DFT results

At the AM05 level, a RuO2(100) slab (space group P42/mnm) (8.9 Å thin film) shows a near-Fermi-level density of states (DOS, window half-width ≈ 0.2 eV) of 0.559 states/eV per atom.
According to PBE, a Ta3Ge2Si4(001) slab (space group C2) (20.0 Å thin film) has a γ_surf of 1.98 J/m².
At the PBE level, MgO2 (space group R-3m) (remark: doubtful: it includes the strain energy of another functional's geometry) shows a formation energy per atom of -1.66 eV per atom. In the lab, MgO2 (Pa-3) shows a formation enthalpy of -148.9 kcal/mol (298 K).
According to PBE, ScIn2Al3N6 (space group P3m1) has a CBM effective mass of 0.24 m₀.
At the rev-vdW-DF2 level, the (110) surface of Ti2PdZn (space group P4/mmm) (6.8 Å film) shows a near-Fermi-level density of states (DOS, window half-width ≈ 0.2 eV) of 1.599 states/eV per atom.
At the PBE level, Cu(i)[0] in Ge3Si7 (space group R3m) (supercell of 30 atoms) shows a largest displacement of a host atom of 0.068 Å.
According to AM05, an In4GaPAs4(100) slab (space group I-4m2) (8.4 Å thin film) has a calculated minimum direct band gap of 1.007 eV.
According to SevenNet-l3i5 (machine-learned potential), Ca2Zr2SO5 (space group Pmn21) has a V/N of 14.9 Å³/atom.
According to PBE+D3, a two-dimensional (2D) nanosheet of BiSbSeTe2 (space group R3m) (1 ML) has a formation energy per atom of -0.15 eV per atom.
At the r2SCAN level, a corundum-type Ti2O3(0001) slab (7.0 Å thin film) shows an electron work function of 3.33 eV. Experimentally, Ti2O3 (R-3c) has a work function of 3.9 eV (single crystal, (10-12) face, UHV cleaved).
At the r2SCAN level, the (001) surface of rock-salt ScN (space group Fm-3m) (6.7 Å film) shows a calculated energy band gap of 0.54 eV. Experiment gives bulk ScN (Fm-3m) a band gap of 0.9 eV.
At the PET-MAD-S 1.6 (machine-learned potential) level, V(Nb)[0] in a sheet of NbS2 (Nb-rich limit, 36-atom supercell) shows a defect formation energy of 4.26 eV.